| Formula | Symmetry | System | Functional | Result |
|---|---|---|---|---|
| VP4 | C2/m | (001) surface, 4.9 Å film | DFT-LDA | workfunction 5.4 eV |
| HfZrCTe | P-3m1 | neutral Hf_Zr, 32-atom supercell, referenced to the pure elements | SevenNet-0 (machine-learned potential) | E_form 0.0 eV |
| CrB-type scandium monosilicide | - | Be_Si, dopant: Be, 5% | GGA-PBEsol | D(E) averaged from about 0.4 eV below to about 0.4 eV above EF 0.546 states/eV per atom |
| SrZnOTe | Cmc21 | (100) surface, 8.5 Å film | HISS | calculated minimum direct band gap 3.551 eV |
| Fe₂NiTe₂ | Ibam | - | rVV10 | D(E) averaged from about 0.2 eV below to about 0.2 eV above EF 0.859 states/eV per atom; spin polarization near the Fermi level -37.50 %; largest single-site spin moment (m_max) 2.372 μ_B |
| K₂Cd₂SSe₂ | C2/m | - | GGA-PBEsol | cell volume per atom 29 A^3/atom |
| PbGe₂Br₆ | C2/m | nanosheet, 3-layer slab | r²SCAN | me* 0.31 m₀ |
| HfCrAl₄ (001) surface | Pmma | slab thickness = 13.1 Å | PBEsol+DMFT | largest local d moment surviving at long times in the paramagnet 3.362 μ_B; largest instantaneous d-shell moment m_inst 3.619 μ_B |